AuNaSe (space group I4/mmm, no. 139) by r2SCAN+rVV10 => E_f -0.6 eV/atom
cubic CaKCl3 by r2SCAN+rVV10 => ρ_calc 2.05 g/cm^3, E_compound − E_competing phases 67 meV/atom, E_coh per atom 3.98 eV/atom; vs experiment: CaKCl3 (chlorocalcite (orthorhombic), Pnma): density = 2.16 g/cm³